Calculated properties

compound; space group; functional; calculated band gap Eg [eV]
CuAg2HF6; Pmn21; DFT (r2SCAN); 0.1